According to rev-vdW-DF2, the reaction Si2H6* → 2 SiH3* on Si-terminated tetragonal MoSi2(112) precovered with 3.6 (Cp) per nm² (1.65 nm² cell) (remark: the barrier may be too high, as the path starts above the reactants' lowest state; the layer rearranges into a higher form than its reference, and a lower one may exist; the search may have missed a lower arrangement of the layer) has a Si-Si distance in the transition state (breaking bond) of 2.72 Å, a magnitude of the transition state's imaginary frequency (rigid slab) of 187 cm-1, a net Bader charge on the adsorbate in the transition state of -0.03 e and a zero-point correction to the forward barrier of -0.03 eV.
At the rev-vdW-DF2 level, Si2Cl6* → 2 SiCl3* on Br-precovered, Si-terminated NbSi2(10-12) (5.2 Br nm⁻²) (supercell area of 1.53 nm²) (remark: the barrier may be too low, as DFT didn't follow the whole path) shows a Si-Si distance in the transition state (breaking bond) of 2.82 Å, a magnitude of the transition state's imaginary frequency (rigid slab) of 202 cm-1, a net Bader charge on the adsorbate in the transition state of -0.26 e and a zero-point correction to the forward barrier of -0.04 eV.